When ilmenite-type ZnGeO3 (biaxial ε_∥ = +1%, (10-10) plane) is calculated with PET-OMAD-S (machine-learned potential), the E_strain is 1.698 meV per atom and the ⟨σ_∥⟩ (tension positive) is 2.706 GPa.
When SnSiC2 (space group P-4m2) (+1% biaxial strain in the (100) plane) is calculated with PET-OMat-S (machine-learned potential), the E_strain is 3.172 meV per atom and the ⟨σ_∥⟩ (tension positive) is 3.818 GPa.
We ran PET-MAD-S 1.6 (machine-learned potential) on ordered Sn0.25Si0.75 (space group P3m1, #156) (+2.4% axial strain in the [1-100] direction) and found that its E_strain is 4.333 meV per atom and its longitudinal stress in uniaxial tension (+) or compression (−) is 2.508 GPa.
When Co2FeMoP2 (space group P-62m, #189) (uniaxial ε_[0001] = +3%, ε_⊥ = 0) is calculated with SevenNet-0 (machine-learned potential), the E_strain is 6.760 meV per atom and the longitudinal stress in uniaxial tension (+) or compression (−) is 6.137 GPa.
When AlGaO3 (space group Cm, #8) (biaxial ε_∥ = -0.75%, (001) plane) is calculated with GGA-PBEsol, the E_strain is 1.236 meV per atom and the ⟨σ_∥⟩ (tension positive) is -2.551 GPa.
When 2H-WSe2 (space group P63/mmc) (-2.4% uniaxial strain along [0001]) is calculated with PBE+D3(BJ), the E_strain is 2.879 meV per atom and the longitudinal stress in uniaxial tension (+) or compression (−) is -1.982 GPa.
When Cu3Ag2 (space group R-3m, #166) (+1.12% [1-100]/[0001] shear strain) is calculated with SevenNet-l3i5 (machine-learned potential), the E_strain is 0.144 meV per atom and the shear stress is 0.284 GPa.
When FeNi3 (space group R-3m, #166) (biaxial ε_∥ = +1.5%, (0001) plane) is calculated with EAM (force field), the E_strain is 5.374 meV per atom and the ⟨σ_∥⟩ (tension positive) is 5.046 GPa.
When InGaS3 (space group R-3) (+1.5% uniaxial strain along [0001], other dimensions held) is calculated with GGA-PBE, the E_strain is 1.758 meV per atom and the longitudinal stress in uniaxial tension (+) or compression (−) is 1.796 GPa.
When TaNbFe4In2 (space group R-3m) (+2.4% biaxial strain in the (0001) plane) is calculated with revPBE, the E_strain is 18.68 meV per atom and the ⟨σ_∥⟩ (tension positive) is 8.083 GPa.
When hexagonal La2O3 (space group P-3m1, #164) (+3% biaxial strain in (0001), no Poisson relaxation) is calculated with GGA-PBE, the E_strain is 26.02 meV per atom and the ⟨σ_∥⟩ (tension positive) is 8.008 GPa.
When tetradymite-type Sb2SeTe2 (space group R-3m, #166) (+0.75% [11-20]/[0001] shear strain) is calculated with PBE+D3(BJ), the E_strain is 0.165 meV per atom and the shear stress is 0.239 GPa.
When LiC (space group Immm, #71) (-1.5% axial strain in the [001] direction) is calculated with GGA-PBE, the E_strain is 0.980 meV per atom and the longitudinal stress in uniaxial tension (+) or compression (−) is -1.241 GPa.
We ran GGA-PBEsol on NbTiBa2S6 (space group P-3m1, #164) (uniaxial ε_[1-100] = -2.4%, ε_⊥ = 0) and found that its E_strain is 4.302 meV per atom and its longitudinal stress in uniaxial tension (+) or compression (−) is -2.462 GPa.
We ran LDA+U on PbTiBa2O6 (space group Amm2, #38) (biaxial ε_∥ = +1.5%, (001) plane) and found that its E_strain is 5.315 meV per atom and its ⟨σ_∥⟩ (tension positive) is 3.990 GPa.
We ran SevenNet-0 (machine-learned potential) on Sr2FeTaO6 (space group P4/mmm) (-1.6% uniaxial strain along [100]) and found that its E_strain is 2.954 meV per atom and its longitudinal stress in uniaxial tension (+) or compression (−) is -4.613 GPa.